Q: What does HSE06 give for rutile-type ZnF2?
A: The calculated direct band gap is 6.19 eV.
In experiments on it, the band gap is 7.0 eV.